{"formula": "Ti4CoNi3Ge4", "sg": "I-42m", "xc": "PET-OMat-S (machine-learned potential)", "remark": "without LO-TO splitting", "ω_max(Γ) [cm-1]": 296}
{"formula": "Cr5Co3", "sg": "Cmmm", "xc": "DFT-PBEsol", "remark": "without LO-TO splitting", "ω_max(Γ) [cm-1]": 338}